## amorphous Ta53Ti25Sr22 oxide
r2SCAN with HSE06's shift results
remark: a learned potential made the glass
calculated Eg (Tauc): 4.48 eV
refractive index n at λ = 633 nm: 2.071

## amorphous hafnium magnesium aluminum lanthanum oxide (Mg/(Hf+Mg+Al+La) = 0.14, Al/(Hf+Mg+Al+La) = 0.13, La/(Hf+Mg+Al+La) = 0.11)
r2SCAN+rVV10 results
remark: a learned potential made the glass
ρ: 7.864 g/cm3
modulus of elasticity: 132 GPa
cation coordination number (mean): 6.03
average nearest-neighbor bond length: 2.125 Å
formation energy per atom: -3.60 eV per atom

## a-Hf-Si-O (cation ratio Hf:Si = 56:44)
r2SCAN+rVV10 results
remark: a learned potential made the glass
ρ: 5.966 g/cm3
modulus of elasticity: 99.0 GPa
cation coordination number (mean): 5.13
average nearest-neighbor bond length: 1.932 Å
formation energy per atom: -3.34 eV per atom

## amorphous titanium tantalum silicon zirconium oxide (Ta/(Ti+Ta+Si+Zr) = 0.34, Si/(Ti+Ta+Si+Zr) = 0.11, Zr/(Ti+Ta+Si+Zr) = 0.1)
r2SCAN with HSE06's shift results
remark: a learned potential made the glass
calculated Eg (Tauc): 4.32 eV
refractive index n at λ = 633 nm: 2.146

## a-S-As-Ge (26 at.% As and 14 at.% Ge, balance S)
r2SCAN results
remark: a learned potential made the glass
static relative permittivity εr: 8.16

## a-Si0.11B0.507N0.384:H (27 at.% H, 1.893 g/cm3)
r2SCAN with HSE06's shift results
remark: a learned potential made the glass; this method failed a lab check: refractive index
refractive index n at λ = 633 nm: 2.074

## amorphous Si65B17Mg12Al6 oxide
r2SCAN results
remark: a learned potential made the glass
static relative permittivity εr: 4.82

## a-La-Y-O (cation ratio La:Y = 79:21)
r2SCAN with HSE06's shift results
remark: a learned potential made the glass
calculated Eg (Tauc): 4.88 eV
refractive index n at λ = 633 nm: 2.075